- 2H-stacked WS2 (P63/mmc) in which arsenic substitutes for 1.56% of the sulfur atoms (impurity density 5.7×10²⁰ cm⁻³), layered crystal in bulk form, neutral dopant superlattice, r2SCAN+rVV10 cell parameters of the undoped host, SOC excluded: HSE06 on r²SCAN+rVV10 geometries (remark: this method missed its lab check) free-hole optical mass m_opt 0.719 mₑ, bare free-carrier plasmon energy 1.05 eV
- 2H-stacked WS2 (P63/mmc) in which phosphorus substitutes for 1% of the sulfur atoms (impurity density 3.7×10²⁰ cm⁻³), layered crystal in bulk form, neutral dopant superlattice, r2SCAN+rVV10 cell parameters of the undoped host, SOC excluded: TASK on r²SCAN+rVV10 geometries (remark: the same calculation in HSE06 missed its lab check) free-hole optical mass m_opt 0.709 mₑ, bare free-carrier plasmon energy 0.845 eV
- Si3Ge (P-4m2) with B on 0.694% of the Si sites (2.5×10²⁰ cm⁻³), ordered alloy, periodic array of neutral dopants, site beside 4 Si, at the undoped r2SCAN lattice, site symmetry -42m, no spin-orbit coupling: DFT (r2SCAN) (remark: the same calculation in HSE06 missed its lab check; another form is close in energy, and other methods may prefer it) free-hole optical mass m_opt 0.319 mₑ, bare free-carrier plasmon energy 1.04 eV
- GaN:Zn (P63mc, [Zn] = 1.2×10²¹ cm⁻³, 2.78% of Ga sites), neutral dopants in a periodic supercell, undoped r2SCAN lattice parameters, without SOC: DFT (r2SCAN) (remark: the same calculation in HSE06 missed its lab check; the mass is rough, as the band is strongly mixed) free-hole optical mass m_opt 1.54 mₑ, bare free-carrier plasmon energy 1.05 eV
- Si3Ge (P-4m2) with Al on 2.08% of the Si sites (7.5×10²⁰ cm⁻³), ordered alloy, periodic array of neutral dopants, site beside 2 Si and 2 Ge, at the undoped r2SCAN lattice, site symmetry mm2, no spin-orbit coupling: TASK on r²SCAN geometries (remark: the same calculation in HSE06 missed its lab check; another form is close in energy, and other methods may prefer it) free-hole optical mass m_opt 0.322 mₑ, bare free-carrier plasmon energy 1.80 eV
- 2H-stacked WS2 (P63/mmc) in which tantalum substitutes for 4.17% of the tungsten atoms (impurity density 7.7×10²⁰ cm⁻³), layered crystal in bulk form, neutral dopant superlattice, r2SCAN+rVV10 cell parameters of the undoped host, SOC excluded: TASK on r²SCAN+rVV10 geometries (remark: the same calculation in HSE06 missed its lab check) free-hole optical mass m_opt 0.776 mₑ, bare free-carrier plasmon energy 1.17 eV
- 3C-SiC (space group F-43m) with 1.56% of the Si atoms replaced by Ga (7.6×10²⁰ cm⁻³), neutral dopants in a periodic supercell, undoped r2SCAN lattice parameters, without SOC: TASK on r²SCAN geometries (remark: the same calculation in HSE06 missed its lab check) free-hole optical mass m_opt 0.737 mₑ, bare free-carrier plasmon energy 1.19 eV
- Tl-substituted SiGe (F-43m, Si-site dopant fraction 6.25%, dopant concentration 1.5×10²¹ cm⁻³), non-SOC calculation, ordered alloy host at its undoped r2SCAN lattice constants, periodic neutral impurity array: HSE06 on r²SCAN geometries (remark: this method missed its lab check; the mass is rough, as the band is strongly mixed) free-hole optical mass m_opt 0.355 mₑ, bare free-carrier plasmon energy 2.39 eV
- Ga-doped Si (Fd-3m, 7.7×10²⁰ cm⁻³, 1.56 at.% substitutional Ga), neutral dopants in a periodic supercell, undoped r2SCAN lattice parameters, without SOC: DFT (r2SCAN) (remark: the same calculation in HSE06 missed its lab check) free-hole optical mass m_opt 0.367 mₑ, bare free-carrier plasmon energy 1.71 eV
- SiC (polytype 3C, space group F-43m, dopant Ga, Si-site dopant occupancy 6.25%, concentration 3.0×10²¹ cm⁻³), neutral dopants in a periodic supercell, undoped r2SCAN lattice parameters, without SOC: TASK on r²SCAN geometries (remark: the same calculation in HSE06 missed its lab check) free-hole optical mass m_opt 0.723 mₑ, bare free-carrier plasmon energy 2.40 eV
- 2H-MoSe2 (P63/mmc) with As on 2.08% of the Se sites (6.7×10²⁰ cm⁻³), bulk layered crystal, periodic array of neutral dopants, at the undoped r2SCAN+rVV10 lattice, no spin-orbit coupling: TASK on r²SCAN+rVV10 geometries (remark: the same calculation in HSE06 missed its lab check; the sampled k-points may miss some valleys) free-hole optical mass m_opt 0.987 mₑ, bare free-carrier plasmon energy 0.969 eV
- Si (Fd-3m) with Tl on 1.56% of the Si sites (7.7×10²⁰ cm⁻³), periodic array of neutral dopants, at the undoped r2SCAN lattice, no spin-orbit coupling: DFT (r2SCAN) (remark: the same calculation in HSE06 missed its lab check; the mass is rough, as the band is strongly mixed) free-hole optical mass m_opt 0.379 mₑ, bare free-carrier plasmon energy 1.68 eV
- Si3Ge (P-4m2) with In on 1.56% of the Ge sites (1.9×10²⁰ cm⁻³), ordered alloy, periodic array of neutral dopants, at the undoped r2SCAN lattice, no spin-orbit coupling: DFT (r2SCAN) (remark: the same calculation in HSE06 missed its lab check; the mass is rough, as the band is strongly mixed) free-hole optical mass m_opt 0.334 mₑ, bare free-carrier plasmon energy 0.882 eV